DFT results

r²SCAN+rVV10 gives a (001) thin film of PdGe (around 10 Å in thickness) a DOS within ~0.2 eV of EF of 0.496 states/eV per atom.
DFT-PBE predicts that a neutral Mg_Ge center in ordered MgGe₀.₅Si₀.₅N₂ [Pc] (simulation box of 32 atoms) has an average outward displacement of the defect's nearest neighbors of 0.155 Å and a greatest distance moved by any host atom of 0.182 Å.
DFT-r2SCAN gives Sr₂Zr₂Ir₄Ga [C2/m] a DOS within ~0.4 eV of EF of 0.555 states/eV per atom.
rVV10 gives a two-dimensional structure of VCr₂Se₂Te₄ [C2/m] (1-layer-thick film) a cleaving energy of 0.49 J/m2.